Ba$_2$TiMnO$_6$ (#123) / PBE (remark: not the ground state) / magnetization M 0.30 μB per atom
HfTa2NbN4 (P3m1), P3m1 order with 20% unlike pairs / PBE / average volume per atom 10.9 Å^3/atom
InGaAlSb3 (P1), P1 order with 62% unlike pairs / PBEsol (remark: doubtful: the gap is so narrow that the bands may be inverted) / hole conductivity effective mass (directional harmonic mean) 0.051 m_e
Cu$_2$NiSn (#6), +0.5% uniaxial strain along [100] / PBEsol / density of states within about 0.2 eV of the Fermi energy 0.445 states/eV per atom / strain energy 0.093 meV per atom / applied uniaxial stress (σ > 0 for tension) 0.556 GPa